Calculated properties

cubic RuTi intermetallic (space group Pm-3m, no. 221), Cl_i, p(HCl) = p(H2) = 1 bar, assuming no compound formation by r2SCAN+rVV10 on rescaled r2SCAN geometries (remark: not checked against measurements) → common logarithm of the equilibrium Cl-to-host atom ratio in solid solution at 100 °C -86.2, common logarithm of the equilibrium Cl-to-host atom ratio in solid solution at 400 °C -50.1, common logarithm of the equilibrium Cl-to-host atom ratio in solid solution at 800 °C -33.3
WSi2 (space group I4/mmm), interstitial Cl, under 1 bar of Cl2, if no compound forms by r2SCAN+rVV10 on rescaled r2SCAN geometries (remark: not checked against measurements) → common logarithm of the equilibrium Cl-to-host atom ratio in solid solution at 100 °C -123.8, common logarithm of the equilibrium Cl-to-host atom ratio in solid solution at 400 °C -70.8, common logarithm of the equilibrium Cl-to-host atom ratio in solid solution at 800 °C -46.2
cubic Ag (space group Fm-3m, no. 225), Cl–vacancy complex, equilibrium vacancies, 1 bar Cl2, compound formation excluded by RPBE on rescaled r2SCAN geometries (remark: not checked against measurements) → common logarithm of the equilibrium Cl-to-host atom ratio in solid solution at 100 °C -8.8, common logarithm of the equilibrium Cl-to-host atom ratio in solid solution at 400 °C -6.4, common logarithm of the equilibrium Cl-to-host atom ratio in solid solution at 800 °C -5.3
NbN (space group P-6m2), interstitial Cl, Cl takes a site of N and pushes that atom out, under 1 bar of Cl2, if no compound forms by RPBE on rescaled r2SCAN geometries (remark: not checked against measurements; the small cell strains the interstitial, raising its energy) → common logarithm of the equilibrium Cl-to-host atom ratio in solid solution at 100 °C -114.0, common logarithm of the equilibrium Cl-to-host atom ratio in solid solution at 400 °C -65.3, common logarithm of the equilibrium Cl-to-host atom ratio in solid solution at 800 °C -42.6